trigonal CdMgTe₂ (space group P3m1), neutral cadmium vacancy, 36-atom host supercell, chemical potentials taken from the elemental phases | LDA | defect formation energy 2.8 eV
HfTi7Si8 (space group Fmmm), neutral Ti vacancy (site 2 of 4), 32-atom cell, from the pure elements | r²SCAN (remark: doubtful) | defect formation energy 1.3 eV
tetragonal Co₆NbTa (space group P4/mmm), neutral niobium on the tantalum site, 32-atom host supercell, chemical potentials taken from the elemental phases | r²SCAN+rVV10 (remark: doubtful: it includes the strain energy of another functional's geometry) | defect formation energy 0.4 eV
Mn2GaAlSn2 (space group P4mm), neutral Sn-on-Ga antisite, 24-atom cell, from the pure elements | r²SCAN | defect formation energy 0.6 eV
orthorhombic IrPtW₂ (space group Pmm2), neutral platinum on the tungsten site (site 2 of 2), 32-atom host supercell, chemical potentials taken from the elemental phases | PBE | defect formation energy 0.5 eV
Mg5ZnO6 (space group P2/m), neutral O vacancy (site 3 of 4), 24-atom cell, from the pure elements | rSCAN (remark: doubtful: it includes the strain energy of another functional's geometry) | defect formation energy 6.2 eV
Li3Ag (space group Fm-3m), neutral Ag-on-Li antisite (next to 8 Li), 32-atom cell, Li-rich | PBEsol | defect formation energy 0.3 eV
monoclinic Ge₃Si₅Ta₂W₂ (space group Pm), neutral tantalum vacancy (next to 3 Ge and 7 Si), 24-atom host supercell, chemical potentials taken from the elemental phases | AM05 (remark: doubtful: it includes the strain energy of another functional's geometry) | defect formation energy 3.7 eV
half-Heusler yttrium platinum bismuth, neutral bismuth self-interstitial, 24-atom host supercell, chemical potentials taken from the elemental phases | r²SCAN (remark: doubtful) | defect formation energy 4.4 eV
monoclinic GeMoSi₇W₃ (space group Pm), neutral silicon vacancy (site 2 of 7), 24-atom host supercell, chemical potentials taken from the elemental phases | r²SCAN | defect formation energy 2.7 eV
vacancy-ordered double perovskite cesium chlorostannate, neutral chlorine vacancy, 36-atom host supercell, chemical potentials taken from the elemental phases | AM05 (remark: doubtful: it includes the strain energy of another functional's geometry) | defect formation energy 2.1 eV
monoclinic In₂N₅Sc₃ (space group C2/m), neutral nitrogen vacancy (next to 4 In and 2 Sc), 30-atom host supercell, chemical potentials taken from the elemental phases | optB88-vdW (remark: doubtful: it includes the strain energy of another functional's geometry) | defect formation energy 2.2 eV
monoclinic As₂BaPd₂ (space group P2/m), neutral arsenic vacancy, 30-atom host supercell, chemical potentials taken from the elemental phases | PBEsol | defect formation energy 1.7 eV
monoclinic C₂CaK₂O₆ (space group C2/m), neutral oxygen vacancy, 33-atom host supercell, chemical potentials taken from the elemental phases | MACE-MPA-0+D3(BJ) (machine-learned potential) | defect formation energy 5.4 eV
monoclinic Cd₂MoO₈W (space group P2), neutral oxygen vacancy (site 1 of 4), 24-atom host supercell, chemical potentials taken from the elemental phases | PBEsol | defect formation energy 4.0 eV
hexagonal Li3Sb (space group P63/mmc), neutral Li-on-Sb antisite, 24-atom cell, Sb-rich | WC (remark: doubtful: it includes the strain energy of another functional's geometry) | defect formation energy 4.8 eV